Simulation summary

(001)-oriented monoclinic Ni1 Pd1 Y4 surface [C2/c, #15], 7.7-Å-thick slab / GAM / DOS within ~0.2 eV of EF: 1.332 states/eV per atom
(100)-oriented monoclinic O4 Sc4 Se4 Ti1 surface [C2/m, #12], 13.1-Å-thick slab / vdW-DF-C09 / DOS within ~0.2 eV of EF: 0.154 states/eV per atom
SrAu2AgAl2, (11-20) film, about 9 Å thick, with Mg for the outermost Ag / r2SCAN meta-GGA (remark: doubtful) / DOS within ~0.2 eV of EF: 0.395 states/eV per atom
(110)-oriented monoclinic Au5 In2 surface [C2/c, #15], 9.6-Å-thick slab / r2SCAN meta-GGA / DOS within ~0.2 eV of EF: 0.310 states/eV per atom